Task: estimate the OFR2 result for a neutral Ir vacancy (next to 12 Ir) in WIr7 [Fm-3m] (32-atom cell, Ir-rich) (remark: doubtful: it includes the strain energy of another functional's geometry).
Answer: E$_{form}$ 2.0 eV

Task: estimate the r²SCAN result for a Sr$_{\mathrm{i}}^{×}$ center in ZnRh$_{2}$Sr$_{3}$ [R$\bar{3}$c, no. 167] (24 atoms per supercell, pure elements as reference).
Answer: E$_{form}$ 1.6 eV

Task: estimate the r²SCAN result for a V$_{\mathrm{Si}}^{×}$ center (site 5 of 6) in Pt$_{3}$TiSi$_{6}$ [P3m1, no. 156] (30 atoms per supercell, pure elements as reference).
Answer: E$_{form}$ 0.9 eV

Task: estimate the HSE result for an Ag$_{\mathrm{Pd}}^{×}$ center (site 2 of 4) in Ag$_{2}$Pd$_{9}$Nb [P4/mmm, no. 123] (24 atoms per supercell, pure elements as reference) (remark: doubtful: it includes the strain energy of another functional's geometry).
Answer: E$_{form}$ -0.2 eV

Q: What does r²SCAN+rVV10 give for a neutral S vacancy in Cu2InAlSSe3 [P1] (40-atom cell, from the pure elements) (remark: doubtful: it includes the strain energy of another functional's geometry)?
A: The E$_{form}$ is 3.4 eV.

Task: estimate the r²SCAN result for an Y$_{\mathrm{Pd}}^{×}$ center (site 3 of 4) in Pd$_{9}$Ti$_{2}$Y [P4/mmm, no. 123] (24 atoms per supercell, pure elements as reference).
Answer: E$_{form}$ 2.1 eV

Q: What does PET-MAD-S 1.6 (machine-learned potential) give for a V$_{\mathrm{Ge}}^{×}$ center (site 2 of 3) in SnGeSe$_{2}$ [P3m1, no. 156] (36 atoms per supercell, pure elements as reference)?
A: The E$_{form}$ is -0.1 eV.

Task: estimate the TM result for a V$_{\mathrm{Nb}}^{×}$ center in LaGe$_{2}$NbO$_{8}$ [I$\bar{4}$, no. 82] (60 atoms per supercell, pure elements as reference) (remark: doubtful: it includes the strain energy of another functional's geometry).
Answer: E$_{form}$ 13.4 eV

Q: What does GGA-PBEsol give for a Sr$_{\mathrm{i}}^{×}$ center in Mg$_{4}$SrBa [F$\bar{4}$3m, no. 216] (24 atoms per supercell, pure elements as reference)?
A: The E$_{form}$ is 2.3 eV.

Task: estimate the SevenNet-0 (machine-learned potential) result for a V$_{\mathrm{Si}}^{×}$ center in TiTa$_{2}$C$_{2}$Si [I4mm, no. 107] (30 atoms per supercell, pure elements as reference) (remark: doubtful: it relaxed to a cell whose proportions differ from the given one's by over 8%).
Answer: E$_{form}$ 1.7 eV

Task: estimate the GGA-PBEsol result for a Sb$_{\mathrm{As}}^{×}$ center (site 1 of 2) in Ga$_{6}$P$_{3}$As$_{2}$Sb [Pm, no. 6] (24 atoms per supercell, pure elements as reference).
Answer: E$_{form}$ 0.6 eV

Q: What does r²SCAN+SOC give for a Ga$_{\mathrm{In}}^{×}$ center (site 1 of 2) in Al$_{3}$GaIn$_{4}$Sb$_{8}$ [R3m, no. 160] (32 atoms per supercell, pure elements as reference) (remark: doubtful: it includes the strain energy of another functional's geometry)?
A: The E$_{form}$ is 0.0 eV.

Task: estimate the SevenNet-l3i5 (machine-learned potential) result for a V$_{\mathrm{Mn}}^{×}$ center in Heusler GaMnCo$_{2}$ (32 atoms per supercell, pure elements as reference).
Answer: E$_{form}$ 2.2 eV

Task: estimate the HSE result for a Cu$_{\mathrm{i}}^{×}$ center in Ga$_{2}$RaSiSe$_{6}$ [P1, no. 1] (30 atoms per supercell, pure elements as reference) (remark: doubtful: it includes the strain energy of another functional's geometry).
Answer: E$_{form}$ 2.1 eV

Task: estimate the GGA-PBEsol result for a V$_{\mathrm{Si}}^{×}$ center in Cr$_{3}$Zr$_{2}$Si [P6$_{3}$/mmc, no. 194] (36 atoms per supercell, pure elements as reference).
Answer: E$_{form}$ 4.8 eV

Task: estimate the r²SCAN result for a neutral As interstitial in Rb2As3 [Fmmm] (30-atom cell, As-rich).
Answer: E$_{form}$ 1.1 eV

Q: What does r²SCAN give for a V$_{\mathrm{Au}}^{×}$ center (8-fold site) in Au$_{3}$PtSc$_{4}$ [Pmmm, no. 47] (32 atoms per supercell, pure elements as reference)?
A: The E$_{form}$ is 1.8 eV.

Task: estimate the LDA result for a neutral Ge vacancy (site 1 of 2) in HfTiGe2O8 [Imm2] (24-atom cell, from the pure elements) (remark: doubtful: it includes the strain energy of another functional's geometry).
Answer: E$_{form}$ 11.6 eV

Q: What does r²SCAN+SOC give for a V$_{\mathrm{La}}^{×}$ center (site 2 of 3) in Ti$_{2}$La$_{5}$O$_{12}$ [C2/m, no. 12] (38 atoms per supercell, pure elements as reference) (remark: doubtful: it includes the strain energy of another functional's geometry)?
A: The E$_{form}$ is 15.4 eV.

Task: estimate the GGA-PBEsol result for a V$_{\mathrm{Se}}^{×}$ center in PbK$_{2}$SSe [P$\bar{1}$, no. 2] (30 atoms per supercell, pure elements as reference) (remark: doubtful: it relaxed to a cell whose proportions differ from the given one's by over 8%).
Answer: E$_{form}$ 2.3 eV

Q: What does r²SCAN give for a V$_{\mathrm{N}}^{×}$ center (next to 2 Hf and 4 Zr) in Zr$_{2}$Hf$_{2}$N$_{3}$ [P$\bar{1}$, no. 2] (28 atoms per supercell, pure elements as reference)?
A: The E$_{form}$ is 3.9 eV.

Task: estimate the SevenNet-0 (machine-learned potential) result for a V$_{\mathrm{Pt}}^{×}$ center (site 4 of 5) in Pt$_{14}$CoMo [P4/mmm, no. 123] (32 atoms per supercell, pure elements as reference).
Answer: E$_{form}$ 1.1 eV

Q: What does AM05 give for a neutral O interstitial in InAlO2 [R-3m] (28-atom cell, from the pure elements) (remark: doubtful: it includes the strain energy of another functional's geometry)?
A: The E$_{form}$ is 0.0 eV.

Q: What does vdW-DF3-opt1 give for an Ar$_{\mathrm{i}}^{×}$ center in B1 PbSe (32-atom host supercell, Pb-rich regime) (remark: doubtful: it includes the strain energy of another functional's geometry)?
A: The E$_{form}$ is 2.5 eV.

Q: What does r²SCAN give for a V$_{\mathrm{Rh}}^{×}$ center in ZnRhSc$_{2}$ [Fm$\bar{3}$m, no. 225] (32 atoms per supercell, pure elements as reference)?
A: The E$_{form}$ is 2.7 eV.

Q: What does r²SCAN give for a neutral In vacancy in SrInGeH [P3m1] (36-atom cell, from the pure elements) (remark: doubtful)?
A: The E$_{form}$ is 2.5 eV.

Q: What does HSE give for a Ge$_{\mathrm{Si}}^{×}$ center in Sn$_{2}$GeSi [P6$_{3}$mc, no. 186] (32 atoms per supercell, pure elements as reference) (remark: doubtful: it includes the strain energy of another functional's geometry)?
A: The E$_{form}$ is -0.3 eV.

Q: What does r²SCAN give for a Ru$_{\mathrm{Au}}^{×}$ center in Au$_{2}$RuY$_{3}$ [P4/mmm, no. 123] (24 atoms per supercell, pure elements as reference) (remark: doubtful)?
A: The E$_{form}$ is 1.2 eV.

Task: estimate the HSE result for a V$_{\mathrm{Zn}}^{×}$ center (5-fold site) in Ga$_{5}$Zn$_{3}$Sr$_{2}$ [P$\bar{4}$m2, no. 115] (30 atoms per supercell, pure elements as reference) (remark: doubtful: it includes the strain energy of another functional's geometry).
Answer: E$_{form}$ 1.2 eV

Q: What does GGA-PBEsol give for a V$_{\mathrm{Ir}}^{×}$ center in RhIrTa [P6$_{3}$/mmc, no. 194] (36 atoms per supercell, pure elements as reference)?
A: The E$_{form}$ is 2.7 eV.

Task: estimate the r²SCAN+rVV10 result for a V$_{\mathrm{O}}^{×}$ center (next to 4 Y) in Ni$_{2}$Y$_{2}$O$_{7}$ [Fd$\bar{3}$m, no. 227] (44 atoms per supercell, pure elements as reference).
Answer: E$_{form}$ 5.1 eV

Q: What does r²SCAN give for a V$_{\mathrm{Ti}}^{×}$ center in TiHfN$_{2}$ [P6$_{3}$/mmc, no. 194] (32 atoms per supercell, pure elements as reference)?
A: The E$_{form}$ is 3.6 eV.